RPBE-D3//r²SCAN+rVV10 run on Hf(OEt)4 adsorbed on amorphous SiO2 with 4.1 F per nm², coverage 0.69 per nm², intact (remark: not checked against measurements; one small patch, and a learned potential made the glass; counts from the monomer, though the vapour can be largely dimers; the surface is metastable, as it has a lower form) finished: adsorption energy, negative when adsorption is favourable = -0.86 eV
rev-vdW-DF2//r²SCAN+rVV10 run on bare ruthenium(0001), tricarbonyl(1,3-cyclohexadiene)ruthenium adsorbed, 1.01 nm² cell (remark: this method missed its lab check on desorption) finished: adsorption energy for molecular (undissociated) adsorption, negative if favourable = -3.58 eV
HSE06 run on interstitial H near the interface of pseudomorphic Si0.5Ge0.5 on Si(001), 4.2 Å into the Si0.5Ge0.5 from interface 1, bonded to 2 Si at charge +1, bonded to 1 Si at charge -1, Fermi level at the VBM of Si0.5Ge0.5, against H2 molecules (remark: one site in one model; not checked against measurements) finished: formation energy of the defect with charge q = +1 = 1.33 eV, formation energy of the defect with charge q = 0 = 1.79 eV, formation energy of the defect with charge q = -1 = 1.84 eV
LAK on r²SCAN geometries run on a-In-Ga-O (cation ratio In:Ga = 1:5), Ga atom (neighbours O at 1.83, 1.84, 1.87 and 1.91 Å; nearest metal Ga at 3.07 Å; 4.69 Å from the defect) at an O vacancy (charge +1; the missing O was bonded to 3 Ga; nearest metals Ga at 1.7 Å, Ga at 1.9 Å, Ga at 2.3 Å, In at 3.5 Å and Ga at 3.7 Å) (remark: not checked against measurements; a learned potential made the glass; the isotropic part lacks core polarization; this form is never the stable one in HSE06) finished: ⁶⁹Ga isotropic HFC constant = 30.0 MHz, principal hyperfine parameter A_ii(⁶⁹Ga), smallest by absolute value = 28.2 MHz, principal ⁶⁹Ga hyperfine coupling constant of intermediate magnitude = 28.6 MHz, principal ⁶⁹Ga hyperfine coupling constant of largest magnitude = 33.3 MHz
r2SCAN run on a-In-Ga-O (cation ratio In:Ga = 1:1), O atom (bonded to 3 In and 1 Ga; 2.88 Å from the defect) at an O vacancy holding one H (charge +1; as H on metal; the missing O was bonded to 3 In; nearest metals In at 2.0 Å, In at 2.1 Å, In at 2.5 Å, Ga at 3.2 Å and In at 3.5 Å) (remark: not checked against measurements; a learned potential made the glass; without the cell's charged background, about 0.2 eV higher per unit of positive charge; with the core hole its sign may differ) finished: initial-state O 1s binding energy relative to the average for oxygen in the defect-free film = 0.18 eV, initial-state contribution to the O 1s binding energy shift, referenced to the same atom with no defect present = 0.13 eV
B2GP-PLYP-D3(BJ)//ωB97X-D3(BJ) run on the gas-phase dissociation SnOBr → SnBr + O (remark: not checked against measurements) finished: bond dissociation energy (BDE) at 0 K = 3.27 eV
r²SCAN+rVV10 run on bare Cu(111), aniline adsorbed, 0.88 nm² cell finished: Δμ per cell on adsorption (positive for positive end outward) = 0.61 e Å, ΔΦ_ads = -1.25 eV, vibrational zero-point term in the adsorption energy = 0.03 eV, adsorption entropy from harmonic vibrational frequencies at 250 °C and 1 bar = -172 J/(mol K)
LAK on r²SCAN geometries run on a-Ga-Zn-O (cation ratio Ga:Zn = 1:2), Zn atom (bonded to 4 O; 2.36 Å from the defect) at an O vacancy (charge +2; the missing O was bonded to 4 Zn; nearest metals Zn at 2.1 Å, Zn at 2.4 Å, Zn at 2.5 Å, Zn at 2.9 Å and Ga at 3.0 Å) (remark: such values missed their lab check; a learned potential made the glass; includes a lasting rearrangement of the glass) finished: nuclear quadrupole coupling constant C_Q of ⁶⁷Zn = 24.8 MHz
optB86b-vdW on r²SCAN geometries run on B2Hf (P6/mmm, #191), vacancy-mediated Hf self-diffusion, self-diffusion (remark: not checked against measurements; activation energies built on it missed their lab check) finished: migration barrier within the (001) plane = 6.54 eV, upper bound on the 3D migration barrier = 8.85 eV
PBEsol ΔSCF on r²SCAN+rVV10 geometries run on amorphous Al2O3 surface at a coverage of 7.2 OH per nm², N atom (bonded to 2 C, and to Al of the surface) of intact adsorbed imidazole, coverage 0.90 per nm² (remark: one small patch, and a learned potential made the glass; the surface is metastable, as it has a lower form) finished: N 1s core-level binding energy (CLBE, from the surface's pre-adsorption vacuum level, aligned to one measured peak) = 405.52 eV
PBEsol on r²SCAN+rVV10 geometries run on Ba-substituted rutile TiO2 with interstitial hydrogen (16-f.u. supercell, 1 Ba_Ti, 2 H_i), lowest arrangement found, stress-free, space group P1, the ideal rutile cell's axes a ≤ b (remark: not checked against measurements; the rutile cell is partly reconstructed; the rutile cell can't hold a distortion that may lower it) finished: average Born effective charge of O along the a axis = -2.78 e, average Born dynamical charge of O along b = -2.83 e, average Born effective charge of O along the c axis = -3.36 e, average Born effective charge of H along the a axis = 0.83 e, average Born dynamical charge of H along b = 0.49 e, average Born effective charge of H along the c axis = 0.36 e
r²SCAN+rVV10 run on otherwise hydrogen-terminated Si(001) 2x1 surface with non-rebonded SB-type steps, reaction SiCl2(g) → SiCl2* (addition to dangling bonds; the Si atom bridges the two sites) at two neighbouring atoms of a step's edge (bare Si and bare Si), 4.73 nm² cell finished: difference in zero-point energy between the product and the separated reactants (product minus reactants) = 0.07 eV
RPBE ΔSCF on r²SCAN+rVV10 geometries run on Mo(110), with half a layer of O in threefold hollows (2×1), surface Mo atom (bonded to 2 O, H and 10 Mo; 1.1 Å below the adsorbate-free surface's top heavy atom) beside reacted HF (split into F (on Mo) and H (on Mo)), coverage 0.89 per nm² (remark: its lab check passed, but had no case like this; other products may be lower) finished: Mo 3d5/2 core-electron binding energy (CEBE) from E_F on a scale anchored to one measured line = 228.28 eV, Mo 3d5/2 relative binding energy (substrate line set to zero) = 0.38 eV
r2SCAN run on Al substituting for Co at the Σ3 (112)[1-10] symmetric tilt grain boundary in fluorite CoSi2, most stable site, one solute atom per 1.04 nm² finished: minimum Al-Co distance from the solute = 2.31 Å, minimum Al-Si distance from the solute = 2.46 Å, Bader partial charge of the Al impurity atom = 1.95 e, Hirshfeld magnetic moment of the aluminum solute = 0.00 μ_B, aluminum solute atomic volume from Voronoi analysis = 12.9 Å^3
r²SCAN + defect scattering theory run on PtSi (Pnma, #62), H_i (remark: not checked against measurements; the crystal distorts easily, so it may depend on the cell; may depend on the cell's size; may not be converged with the cell's size) finished: orientationally averaged specific residual resistivity (dilute limit) = 18.9 μΩ cm per at.%
r2SCAN run on a-In-Ga-O (cation ratio In:Ga = 1:2), Ga atom (neighbours O at 1.89, 1.91 and 2.02 Å; H at 1.79 Å; nearest metal In at 2.79 Å; 1.54 Å from the defect) at an O vacancy holding one H (charge -1; as H on metal; the missing O was bonded to 2 In and 1 Ga; nearest metals Ga at 1.5 Å, In at 2.0 Å, In at 2.4 Å, Ga at 3.0 Å and Ga at 3.4 Å) (remark: not checked against measurements; a learned potential made the glass; metals trap two of the electrons, and in HSE06 such forms are almost never as stable as charge +1; without the cell's charged background, about 0.2 eV higher per unit of positive charge; with the core hole its sign may differ) finished: initial-state Ga 1s binding energy relative to the average for gallium in the defect-free film = 0.13 eV, initial-state contribution to the Ga 1s binding energy shift, referenced to the same atom with no defect present = 0.20 eV
r2SCAN run on polar orthorhombic (Pca21) Hf0.5Zr0.5O2 with Mg on 3.12% of the cation sites and compensating vacancies on 1.56% of the O sites, (111) film at -3% biaxial strain, one quasi-random Zr16Hf15MgO63 cell, single domain, axis 1 the long one and 3 along the polarization as counted from fluorite (remark: not checked against measurements) finished: piezoelectric charge constant d33,f of a clamped film, perpendicular to the film plane = -4.85 pm/V
scalar-relativistic r²SCAN run on an isolated pair of neutral Si and S atoms, lowest electronic state found, the interaction energy over the bare nuclei's repulsion (remark: not checked against measurements) finished: φ(r = 0.9 Å) = 0.0252, φ(r = 1 Å) = 0.0188, φ(r = 1.1 Å) = 0.0134, φ(r = 1.2 Å) = 0.00868, φ(r = 1.3 Å) = 0.00489, φ(r = 1.4 Å) = 0.00199
r²SCAN+rVV10//rev-vdW-DF2 run on formation of MoO2N* and Cl* from MoO2NCl* on the Mo/N-terminated β-Mo2N(001) slab (remark: this method puts whole depositions too far uphill) finished: reaction energy E_rxn, non-interacting separate adsorbates = -0.13 eV
binary-encounter-Bethe (BEB) theory on Hartree-Fock orbitals with an ωB97M-V threshold run on gaseous CoMe, name: methylcobalt (remark: not checked against measurements; Hartree-Fock's electronic state may differ from DFT's) finished: electron-impact ionization rate constant (Maxwellian EEDF, T_e = 2 eV) = 5.4e-16 m³/s, electron-impact ionization rate constant (Maxwellian EEDF, T_e = 3 eV) = 2.9e-15 m³/s, electron-impact ionization rate constant (Maxwellian EEDF, T_e = 5 eV) = 1.3e-14 m³/s, electron-impact ionization rate constant (Maxwellian EEDF, T_e = 10 eV) = 5.4e-14 m³/s
PBEsol ΔSCF on r²SCAN+rVV10 geometries run on gaseous indium trichloride (InCl3), Cl atom (bonded to In; one of 3 alike), isolated molecule (remark: its lab check passed, but lacked some of these elements) finished: Cl 2p3/2 core ionization energy (vacuum-level reference, calibrated using one measured peak) = 205.96 eV, Cl 2p3/2 core-level shift with respect to H-bound Cl in gaseous HCl = -1.43 eV
optB88-vdW//r²SCAN+rVV10 run on bare platinum(111), reaction MoCl5 → MoCl4* + Cl* at a full inhibitor layer of 3-hexyne (bound by hexyne → C6H9* + ½ H2; 3.0 per nm²), 1.67 nm² cell (remark: not checked against measurements; a surface atom is drawn up, over an unknown barrier) finished: reaction energy before product desorption, relative to the separated reactants = 0.13 eV
PBEsol run on AlN (P6_3mc, #186), wurtzite structure, in compression along [2-1-10], other stresses relaxed (remark: not checked against measurements; in r2SCAN an instability sets in before the peak) finished: ideal compressive strength σ_c (first local maximum in true stress) = 213.5 GPa, engineering compression strain ε_peak corresponding to the peak stress = 27.6 %
r²SCAN+rVV10 run on unsupported (110) nanosheet comprising 8 cationic layers of m-ZrO2 (P21/c), in-plane lattice relaxed, with areas as cut, bare (remark: not checked against measurements; the k-mesh can miss a band edge) finished: χ (bulk CBM, two-surface average) = 2.02 eV